When a Mg_B-B_N pair in h-BN [P6_3/mmc] (at the measured lattice, charge 0, spin 1/2, about C1 symmetry, nucleus: N with 3 B at 1.45 to 1.47 Å, 2.52 Å from the atom with the most spin) is calculated with HSE06 (remark: the sign means little, as η is near 1), the ¹⁴N quadrupole coupling constant e²qQ/h is 0.29 MHz and the EFG asymmetry (V_xx − V_yy)/V_zz is 0.90.